Computed values

Crystal & Symmetry & Case & Method & Remark & Result \\
\hline
Sn3HfS6Se2 & #12 & Br_S center (next to 3 Sn), 1 of 12 replaced & r2SCAN meta-GGA & - & theoretical largest spacing between adjacent energy levels near the Fermi level 0.493 eV; theoretical energy of the lowest unoccupied state relative to the highest occupied state 0.000 eV \\
ordered W1.5Mo1.5Al & #155 & (10-10) face, slab thickness = 8.1 Å & DFT (PBEsol) & - & electronic DOS in a window of about ±0.2 eV centered on the Fermi energy 0.900 states/eV per atom \\
BaSI & #12 & (0 1 0) face, slab thickness = 12.7 Å & WC & - & ionization potential (IP) 4.30 eV \\
TaZr3Si4C8 & #1 & - & r2SCAN meta-GGA & - & average volume per atom 12.6 Å3/atom \\
Ga3AlPt2Rh4Ir2Mn4 & #42 & - & HSE06 hybrid DFT & - & theoretical energy gap 0.00 eV \\
PtSnGe & #216 & (1 1 0) face, slab thickness = 8.8 Å & r2SCAN+SOC & - & WF 4.60 eV \\
Au3Pt12V & #123 & v_Au (q = 0) center (site 2 of 2), calculated in a cell of 32 atoms & r2SCAN meta-GGA & - & electronic DOS in a window of about ±0.4 eV centered on the Fermi energy 1.004 states/eV per atom; degree of spin polarisation around E_F 10.24 %; max. atomic spin moment m_s 1.470 μB \\
Cd3InAlO6 & R3m & neutral Cd vacancy (site 1 of 3), 33-atom cell, from the pure elements & MACE-MPA-0 (machine-learned potential) & - & formation energy 4.22 eV \\
Sn7Ge4Si & #156 & V_Ge (q = 0) center (site 2 of 4), calculated in a cell of 36 atoms & r2SCAN meta-GGA & - & average nearest-neighbor outward relaxation at the defect site -0.365 Å; maximum change in position of a host atom 0.545 Å \\
Ba8La & I4/mmm & - & HSE06 hybrid DFT & doubtful: it includes the strain energy of another functional's geometry & heat of formation 0.10 eV per atom \\
InGa2P3 & P3m1 & neutral Ga vacancy (site 3 of 4), 36-atom cell & HSE06 hybrid DFT & - & theoretical energy of the lowest unoccupied state relative to the highest occupied state 0.000 eV \\
Co4AgAl5 & P4/mmm & - & r2SCAN meta-GGA & - & a-axis lattice constant 2.814 Å; c lattice constant 15.46 Å; calculated density 6.490 g/cc; mean NN distance 2.478 Å; shortest nearest-neighbor distance 2.434 Å \\